binary-encounter-Bethe (BEB) theory on Hartree-Fock orbitals with an ωB97M-V threshold gives gaseous CrBr (name: chromium monobromide) (remark: not checked against measurements) a 200 eV total electron ionisation (EI) cross-section of 6.47 Å², a 500 eV total electron ionisation (EI) cross-section of 3.86 Å² and a 1000 eV total electron ionisation (EI) cross-section of 2.37 Å².
rev-vdW-DF2 on r2SCAN+rVV10 geometries gives one HF molecule on free-standing monolayer 1H-MoS2 with a vacancy of one Mo and three of its S neighbours (cut from the upper face) (remark: r2SCAN+rVV10 missed its lab check on the few such cases measured; the defect has reconstructed, with an atom moved to another site; one such state, which may not be the lowest) an energy relative to the free gas, dissociated and chemisorbed of -0.41 eV.
r2SCAN+rVV10 gives EtSH adsorbed on α-quartz SiO2(0001) with 9.7 F per nm² (not dissociated, surface concentration 0.70E14 cm-2) a Bader charge on the adsorbate (net, positive for electron loss) of 0.04 e and a VL shift upon adsorption of -0.19 eV.
PBEsol (partly with r2SCAN force constants) + T-matrix and Boltzmann transport predicts that As_{i} in AlN (aluminium nitride) (neutral charge state, 1 unpaired electron, defect concentration 1 × 10²⁰ cm⁻³) (remark: the same calculation in r2SCAN missed its lab check; leaves out scattering by the defect's spin or reorientation) has an average inverse relaxation time for phonon-defect scattering at 2 THz of 5.8 ns⁻¹, an average inverse relaxation time for phonon-defect scattering at 3 THz of 400 ns⁻¹, an average inverse relaxation time for phonon-defect scattering at 4 THz of 180 ns⁻¹, an average inverse relaxation time for phonon-defect scattering at 6 THz of 180 ns⁻¹, an average inverse relaxation time for phonon-defect scattering at 8 THz of 190 ns⁻¹ and an average inverse relaxation time for phonon-defect scattering at 12 THz of 180 ns⁻¹.
r2SCAN on HSE06 geometries gives La_{Hf} in orthorhombic HfO2 (hafnium(IV) oxide) in No. 29 (charge +1, spin 1, about C1 symmetry, nucleus: La with 8 O at 2.28 to 3.03 Å, part of the defect, 4.7 Å from the atom with the most spin) (remark: a lower, rearranged state exists; the defect's images may have set the spin's place; the electron may be partly the host's own) a Voronoi spin population of the atom of 0.046 electrons.
G0W0@ωB97X-D3(BJ)//ωB97X-D3(BJ) predicts that gaseous SiH3(OCH2CF3) (name: (2,2,2-trifluoroethoxy)silane) (remark: not checked against measurements) has an ionization energy of occupied level 18, counted from the highest, degenerate levels grouped of 41.3 eV.
LAK on r2SCAN geometries predicts that an O atom (neighbours Ga at 1.88 Å (which has 4 O), In at 2.05 Å (5 O), In at 2.14 Å (3 O); 2.66 Å from the defect) at an O vacancy with one H 2.3 Å away (charge -1; as H on metal; the missing O was bonded to 3 In; the metals nearest to the vacant site are In at 1.5 Å, In at 1.9 Å, In at 2.3 Å, In at 3.1 Å and In at 3.5 Å) in amorphous In-Ga-Zn oxide (In:Ga:Zn = 10:1:1) (remark: such values missed their lab check; a learned potential made the glass; it may ionize in a larger cell; metals trap two of the electrons, and in HSE06 such forms are almost never as stable as charge +1) has a ¹⁷O C_Q of 5.77 MHz and an asymmetry parameter of the nuclear quadrupole interaction of 0.36.
HISS predicts that a regular O atom (as a self-trapping site) near the interface of amorphous HfO2 on amorphous SiO2 (interface 2, depth 4.6 Å into a-HfO2, 2 hafnium neighbors) (remark: one site in one model; shallow levels aren't counted; the defect moves or rebonds away from this site; a charge that is stable in HSE06 wasn't tried in r2SCAN) has an equilibrium charge state for EF = E_VBM of a-HfO2 of 3 e and a charge state of lowest formation energy at the conduction band minimum of amorphous HfO2 of 0.00 e.
LDA on r2SCAN+rVV10 geometries predicts that an orthorhombic (Pca2_1) HfO2(001) ferroelectric capacitor with Ti-terminated TiN(111) electrodes at zero bias (8 cation planes thick, rock-salt TiN strained to fit the film, abrupt single-domain model, polarization counted from cubic fluorite, with 1/2 O removed and 1/2 F added for each outermost cation at its top interface, polarized toward the top interface) (remark: not checked against measurements) has a change in electron barrier height at the top interface relative to the stoichiometric interface of -0.25 eV.
r2SCAN ΔSCF predicts that an In atom (neighbours O at 2.02, 2.04, 2.07, 2.18 and 2.40 Å; nearest metal Ga at 2.90 Å; 2.54 Å from the defect) at an O vacancy (charge +2; the missing O was bonded to 1 In and 2 Ga; nearest metals Ga at 2.4 Å, In at 2.5 Å, Ga at 3.4 Å, In at 3.4 Å and Ga at 3.4 Å) in non-crystalline In–Ga–Zn oxide with [In]:[Ga]:[Zn] = 2:3:1 (remark: not checked against measurements; a learned potential made the glass; includes a lasting rearrangement of the glass; without the cell's charged background, about 0.2 eV higher per unit of positive charge) has an In 3d core-level shift (CLS) from the mean In binding energy in the pristine film of 0.33 eV.
DD-PBE0 on HSE06 geometries gives Ni_{Zn} in ZnO (zinc monoxide) (charge 0, spin 1, about Cs symmetry, nucleus: Zn with 4 O at 1.97 to 1.98 Å, 3.28 Å from the atom with the most spin, mean of 2 alike) (remark: rough, as it's sensitive to the k-mesh; the isotropic part lacks core polarization) an a_iso(⁶⁷Zn) of -0.99 MHz and a ⁶⁷Zn anisotropic hyperfine constant b (A∥ = a + 2b) of 0.13 MHz.
DFT (r2SCAN) gives Cl bound to the N vacancy in hexagonal NbN (niobium(III) nitride) in No. 187 (Cl with 6 Nb and 8 N neighbors) (remark: not checked against measurements; the small cell strains the interstitial, raising its energy) a binding energy Eb between the vacancy and the Cl interstitial (zero-point vibrations omitted, positive if binding is favourable) of 8.29 eV and an interstitial Cl–vacancy binding energy including zero-point energy (positive = attractive) of 8.29 eV.
r2SCAN on r2SCAN+rVV10 geometries predicts that V-doped 2H-WSe2 (P63/mmc, 12.5% of W sites substituted, 2.0×10²¹ cm⁻³) (layered bulk, periodic dopants (q = 0), undoped r2SCAN+rVV10 cell, w/o SOC) (remark: not checked against measurements; the sampled k-points may miss some valleys) has a depth of the Fermi level below the VBM (pristine host, same hole density, compensating jellium) of 0.461 eV.
ωB97X-D3(BJ) predicts that the insertion Ta(CH3)3Cl2(g) + GeH2(g) → Ta(GeH2CH3)(CH3)2Cl2(g) has a Ta Hirshfeld charge (product) of 0.57 e and a Ge Hirshfeld charge (product) of 0.14 e.
binary-encounter-Bethe (BEB) theory on G0W0 levels//ωB97X-D3(BJ) gives gaseous SeCl(NH2) (name: amidochloroselenium) (remark: not checked against measurements) an electron kinetic energy at the ionisation cross-section peak (E_peak) of 66 eV.
HSE06-D3(BJ)//r2SCAN+rVV10 predicts that the ligand transfer F* + HCOOH → HCOO* + HF, which hands HCOO to a top In atom (originally bonded to 3 O and 3 F) on fluorinated bixbyite In2O3(111), F areal density 3.4 × 10¹⁴ cm⁻² (periodic surface cell, 1.78 nm² in area) (remark: not checked against measurements; the reagent may bind far more strongly at the surface's O) has a reactant adsorption energy before reaction (negative means binding) of -1.00 eV.
r2SCAN+rVV10 predicts that a parallel bilayer of GaSe-type AlSe on HfSe2 sliding from AbC AbbA to AbC BccB stacking (sites lettered from the bottom, anions in capitals, strained to a common lattice) (remark: not checked against measurements) has a sliding barrier out of AbC AbbA stacking of 18.99 meV per unit cell, an interlayer sliding barrier per unit area leaving AbC AbbA stacking of 1.563 meV/Å², a sliding barrier out of AbC BccB stacking of 7.87 meV per unit cell and a peak interlayer shear stress (out of AbC AbbA stacking) of 335 MPa.
PBEsol ΔSCF on HSE06 geometries gives a Si atom (bonded to 3 Si at 2.34 to 2.40 Å; 3.5 Å from the defect's centre; 7.6 Å into the Si from the interface) at a Si vacancy (charge -2; 7.7 Å into the Si from the interface) in a stack of 1.5% biaxially compressed SiO2/Si(001) (remark: atoms' shifts narrowly missed their lab check; one small model of the interface; the frozen core made Si's shifts 12% too large in test molecules) a ΔEB(Si 2p) relative to the same atom in the defect-free system of -0.90 eV, a contribution of initial-state effects to the silicon 2p XPS shift compared with the same atom without the defect of -0.73 eV and a ΔEB^final(Si 2p), screening term only, vs. the same atom without the defect of -0.17 eV.
r2SCAN+rVV10 predicts that the etch step (*Ge)2(*GeH)Ge• + CH3Cl(g) → (*Ge)2(*GeH)GeCl + CH3(g) (the dangling bond taking Cl from CH3Cl) on H/Ge(100)-(2×1) with H-Ge-Ge-H dimers (simulation box with 1.28 nm² in-plane area) (remark: its k-points omit Γ, so the gap may be too wide) has a lowest unoccupied energy level of the slab relative to vacuum after the reaction step and removal of any gaseous product of -3.83 eV.
rev-vdW-DF2 on r2SCAN+rVV10 geometries predicts that the reaction Si-O + HCl → Si-Cl + H-O of one molecule with one Si-O bond in amorphous phase of Zn2SiO4 (lowest located in a site search for this bond type) (remark: the same calculation in r2SCAN+rVV10 missed its lab check on reaction energies; a learned potential made the glass; the search is unsure in glasses with a metal) has an E(product) − E(empty glass) − E(free molecule) of -0.28 eV.
LAK ΔSCF on r2SCAN geometries gives a Zn atom (with a share of the trapped electrons; neighbours O at 1.86, 1.99 and 2.01 Å; nearest metal In at 2.66 Å; 5.62 Å from the defect) at interstitial H (charge -1; as a hydroxyl; nearest metals In at 2.5 Å, In at 2.7 Å, In at 2.8 Å, In at 2.8 Å and In at 3.1 Å) in a-In-Zn-O (cation ratio In:Zn = 1:1) (remark: not checked against measurements; a learned potential made the glass; it may ionize in a larger cell; metals trap two of the electrons, and in HSE06 such forms are almost never as stable as charge +1; without the cell's charged background, about 0.2 eV higher per unit of positive charge) a Zn 2p core-level shift (CLS) from the mean Zn binding energy in the pristine film of -0.45 eV.
optB88-vdW//rev-vdW-DF2 predicts that Ni(CO)4 adsorbed on Ni-terminated δ-Ni2Si(100) (axes b < a < c) precovered with 5.7 CH3 per nm² (1.05 nm² cell) (remark: the same calculation in rev-vdW-DF2 missed its lab check on clean surfaces; the layer rearranges into a higher form than its reference, and a lower one may exist; it may split as it lands) has a surface binding energy of the adsorbate, Eb (negative if bound) of -1.55 eV.
LAK on r2SCAN geometries gives an O atom (bonded to 3 Ga; 3.20 Å from the defect) at interstitial H (charge +1; as a hydroxyl; nearest metals Ga at 2.5 Å, Ga at 2.6 Å, Ga at 2.6 Å, Ga at 2.7 Å and Ga at 3.3 Å) in amorphous Ga-Zn oxide (Ga:Zn = 5:1) (remark: such values missed their lab check; a learned potential made the glass; includes a lasting rearrangement of the glass) a ¹⁷O C_Q of 5.87 MHz.
ωB97M-V/SMD//B3LYP-D4 gives the aqueous oxidation of the Si-As bond of SiF3-AsH2 (a cluster model of arsenic-doped silicon) by HO2⁻ (with 3 extra water molecules treated explicitly, 1 mol L⁻¹ etchant, oxidation via a multistep mechanism) (remark: this method missed its lab check; no saddle was found, so a constrained structure stands in for it; in ωB97M-V/SMD it lies below a neighboring minimum, so is no barrier from that side) an activation free energy from the separated reactants to the first transition state (Si–O bond formation) at 25 °C of 22.0 kJ/mol.